When Ta4VC5 [I4/mmm] is calculated with r2SCAN meta-GGA, the lattice constant a is 3.126 Å and the c-axis length is 22.04 Å.
When Co_Pd in Fr2PdBr6 [#225] (1 out of 4) is calculated with r2SCAN meta-GGA, the lattice constant a is 10.91 Å, the avg. dopant–NN distance (6 neighbors) is 2.413 Å and the ΔV/V (per-atom volumes) is -0.681 %.
We ran r2SCAN meta-GGA on Sr2Pd [#139] and found that its lattice constant a is 3.794 Å and its c-axis length is 14.44 Å.
We ran r2SCAN meta-GGA on S_P in Nb4InC2P [#187] (1 out of 4) and found that its lattice constant a is 3.251 Å, its c-axis length is 12.94 Å, its avg. dopant–NN distance (6 neighbors) is 2.568 Å and its ΔV/V (per-atom volumes) is 0.024 %.
When Mg2Zr4CN [#164] is calculated with r2SCAN meta-GGA, the lattice constant a is 3.319 Å and the c-axis length is 15.64 Å.
When Li substituting for Cu in CaLaCuTe3 [Cmcm] (1 in 6) is calculated with r2SCAN meta-GGA, the lattice constant a is 4.372 Å, the unit-cell edge length b is 14.25 Å, the c-axis length is 11.98 Å, the avg. dopant–NN distance (4 neighbors) is 2.745 Å and the ΔV/V (per-atom volumes) is 0.690 %.
When Fe_Ir in HfIrRhSn [#119] (12.5% Fe substitution) is calculated with r2SCAN meta-GGA, the lattice constant a is 4.228 Å, the c-axis length is 7.460 Å, the avg. dopant–NN distance (12 neighbors) is 2.845 Å and the ΔV/V (per-atom volumes) is -0.679 %.
We ran DFT (PBEsol) on Br_O (4-fold site) in alpha-Zn3V2O8 (1 out of 16) and found that its lattice constant a is 6.400 Å, its unit-cell edge length b is 11.71 Å, its c-axis length is 8.308 Å, its avg. dopant–NN distance (4 neighbors) is 2.586 Å and its ΔV/V (per-atom volumes) is 8.543 %.